Computed values

Al3YN4 (Cm), Ba_{Al}, alloy with ordered site occupancy, 2a crystallographic site with 4 adjacent nitrogen atoms, 1.96 Å away on average
functional: HSE06
remark: the carriers may be the host's own; a charge may not be stable; a further charge may be stable; not checked against measurements
maximum stable charge state: 1 e

ordered Mg0.25Zn0.75Se (P-43m), Er_{Mg}, ordered alloy
functional: HSE06
remark: this method missed its lab check
maximum stable charge state: 1 e
lowest value of q among the stable charge states: 0.00 e

3R-MoS2 (R3m), Pb on Mo's site
functional: r2SCAN+rVV10 with HSE06 band edges
maximum stable charge state: 0.00 e
lowest value of q among the stable charge states: -2 e

rhombohedral bismuth selenide, Ag_{i}
functional: HSE06
remark: a lower state may be missing; this method missed its lab check
maximum stable charge state: 1 e
lowest value of q among the stable charge states: 0.00 e

rhombohedral bismuth telluride, Ge_{Bi}
functional: DD-RSH-CAM
remark: this method missed its lab check
maximum stable charge state: 0.00 e
lowest value of q among the stable charge states: -1 e

ordered AlSb0.5As0.5 (P-4m2), B_{Sb}, ordered alloy
functional: HSE06
remark: a further charge may be stable
maximum stable charge state: 0.00 e
lowest value of q among the stable charge states: -2 e

cadmium telluride, Ag_{i}
functional: HSE06
remark: a lower state may be missing; this method missed its lab check
maximum stable charge state: 1 e
lowest value of q among the stable charge states: 0.00 e

ordered Mg0.75Cd0.25Te (P-43m), Bi_{Cd}, ordered alloy
functional: HSE06
maximum stable charge state: 1 e
lowest value of q among the stable charge states: -1 e

CaF2 (Fm-3m), interstitial K
functional: r2SCAN with HSE06 band edges
remark: a lower state may be missing; a further charge may be stable
maximum stable charge state: 1 e
lowest value of q among the stable charge states: 0.00 e

ordered Mg0.125Zn0.875Se (F-43m), Bi_{Se}, ordered alloy, 16e Wyckoff site, 4-fold Zn coordination, average bond length 2.47 Å
functional: r2SCAN with HSE06 band edges
remark: a charge may not be stable; this method missed its lab check
maximum stable charge state: 2 e

cubic boron nitride, Au_{i}
functional: r2SCAN with HSE06 band edges
remark: a lower state may be missing; a charge may not be stable; a further charge may be stable; the guest may have taken a host atom's site
maximum stable charge state: 3 e

As2Se3 (C2/m), Ag on As's site, on the 4i site with 6 Se neighbours at a mean 2.68 Å
functional: DD-RSH-CAM
remark: a further charge may be stable; this method missed its lab check
maximum stable charge state: 0.00 e